DFT results

According to optB88-vdW//rev-vdW-DF2, N adatoms on the Al-terminated (110) surface of γ-TiAl (1.37 nm² surface supercell) (remark: not checked against measurements; the surface itself rearranges; may be far too high, as forms that rebuild the surface were set aside) has a mean energy of formation per adsorbate from N2(g) at 14.6 per nm² of -1.89 eV.

At the RPBE//rev-vdW-DF2 level, an adlayer of CoCp on Co/Si-terminated CoSi2(110) (1.21 nm² surface supercell) (remark: not checked against measurements; lies above a mixture of thinner and denser layers in rev-vdW-DF2) shows an adsorbate formation energy averaged over the layer, 4.1 nm⁻², with chemical potentials set by Co(s), CH4(g) and H2(g) of 7.00 eV.